* Zr4Ag2O (Fd-3m, #227), gap: HSE06, wavelength: 365, period: 100, width: 30, height: 150: r²SCAN, with independent particles film n at 365 nm 2.39, film extinction coefficient at 365 nm 2.70
* AgHg2AlS4 (I-4): DFT (r2SCAN) bulk modulus B_0 64 GPa